formula; case; functional; remark; O 1s binding energy shift without final-state effects, relative to the O average in the defect-free film [eV]; ΔEB(O 1s, initial state) with respect to the same site in the defect-free cell [eV]
InGaZnO4 in the amorphous state; "O atom (bonded to 2 In and 2 Ga; 3.70 Å from the defect) at an O vacancy holding one H (charge +1; as H on metal; the missing O was bonded to 1 In, 2 Ga and 1 Zn; nearest metals Zn at 2.0 Å, Ga at 2.2 Å, In at 2.3 Å, Zn at 3.3 Å and Ga at 3.4 Å)"; r²SCAN; "not checked against measurements; a learned potential made the glass; includes a lasting rearrangement of the glass; without the cell's charged background, about 0.2 eV higher per unit of positive charge; with the core hole its sign may differ"; 0.17; -0.16